Q: What does MACE-MPA-0 (machine-learned potential) give for Ru3ZnSiGe (I4/mmm)?
A: The Debye characteristic temperature from elastic data is 426.6 K.

Task: estimate the PBEsol result for CaPbSn2Te4 (P2/m).
Answer: Debye characteristic temperature from elastic data 207.2 K

Q: What does PBEsol give for Hf4CN3 (Pmmm)?
A: The Debye characteristic temperature from elastic data is 528.5 K.

Task: estimate the PBEsol result for CsBe4As3 (P4/mmm).
Answer: Debye characteristic temperature from elastic data 355.7 K

Task: estimate the GFN1-xTB (tight binding) result for Cu2CdI4 (P-42m).
Answer: Debye characteristic temperature from elastic data 146.6 K

Task: estimate the MACE-MPA-0 (machine-learned potential) result for Ba2Ag2SO3 (Fmmm).
Answer: Debye characteristic temperature from elastic data 273.9 K

Task: estimate the HSE06 result for CdB2PbO6 (R-3).
Answer: Debye characteristic temperature from elastic data 426.8 K

Task: estimate the SevenNet-l3i5+D3(BJ) (machine-learned potential) result for BaCaGe4O10 (P1).
Answer: Debye characteristic temperature from elastic data 432.0 K

Q: What does PBEsol give for ordered Mg0.25Hg0.25Zn0.5S (P3m1)?
A: The Debye characteristic temperature from elastic data is 261.8 K.

Task: estimate the PBEsol result for BaSe3 (Cmcm).
Answer: Debye characteristic temperature from elastic data 138.8 K

Q: What does PET-OMat-S (machine-learned potential) give for ordered MgAl1.5In1.5 (C222)?
A: The Debye characteristic temperature from elastic data is 184.3 K.

Q: What does HSE06 give for NbPt (P4/mmm)?
A: The Debye characteristic temperature from elastic data is 395.1 K.

Task: estimate the MACE-MPA-0 (machine-learned potential) result for Cs2CdSe2 (Ibam).
Answer: Debye characteristic temperature from elastic data 101.1 K

Task: estimate the PBEsol result for ordered CdPbSe0.5S1.5 (C2).
Answer: Debye characteristic temperature from elastic data 227.1 K

Task: estimate the PBEsol result for Sc2NS (R3m).
Answer: Debye characteristic temperature from elastic data 696.2 K

Q: What does PBEsol give for Al2BiPTe4 (P2/m)?
A: The Debye characteristic temperature from elastic data is 191.2 K.

Task: estimate the PET-OMat-S (machine-learned potential) result for Ga4BAs3Sb2 (Cm).
Answer: Debye characteristic temperature from elastic data 310.1 K

Task: estimate the HSE06 result for ordered NaMgSb0.5As0.5 (P4mm) ((1,1) superlattice).
Answer: Debye characteristic temperature from elastic data 277.8 K

Q: What does HSE06 give for ZrGaZn2 (I4/mmm)?
A: The Debye characteristic temperature from elastic data is 304.9 K.

Q: What does PBEsol give for ordered MoGe0.25Sn0.75 (P-6m2)?
A: The Debye characteristic temperature from elastic data is 364.6 K.

Task: estimate the PBEsol result for YAlO3 (R-3).
Answer: Debye characteristic temperature from elastic data 564.9 K

Q: What does PBEsol give for ZrN (P6_3/mmc)?
A: The Debye characteristic temperature from elastic data is 668.7 K.
Experiment gives ZrN (B1, Fm-3m) a Debye temperature of 515 K (calorimetric, computed per mole of metal atoms, not per mole of all atoms, low-temperature specific heat).

Task: estimate the SevenNet-l3i5 (machine-learned potential) result for La2MoWN6 (Pm) (remark: doubtful).
Answer: Debye characteristic temperature from elastic data 334.9 K

Q: What does PBEsol give for LaScO3 (P-6m2)?
A: The Debye characteristic temperature from elastic data is 377.2 K.